formula & system & theory & remark & E$_B$(O 1s) (adsorbate-free surface E$_{vac}$ = 0, calibrated to one experimental line) [eV] & O 1s BE shift from the substrate signal [eV] \\
\hline
amorphous SiO2 with 4.1 OH per nm² & surface O atom (bonded to Si, and to C of the adsorbate; 2.1 Å below the adsorbate-free surface's top heavy atom) beside reacted butanal (inserted into a surface Si-O bond), coverage 0.69 per nm² & HSE06 ΔSCF on r²SCAN+rVV10 geometries & its lab check passed, but had no case like this; one small patch, and a learned potential made the glass; the surface is metastable, as it has a lower form; other products may be lower & 538.20 & 0.03 \\